| Formula | Symmetry | Functional | Remark | Computed band gap [eV] |
|---|---|---|---|---|
| Tb$_2$Cu(SO$_4$)$_2$(OH)$_4$ | P2$_1$/c | r2SCAN meta-GGA | 4f levels left out | 1.97 |
| GdCuOSe | P4/nmm | r2SCAN meta-GGA | - | 1.76 |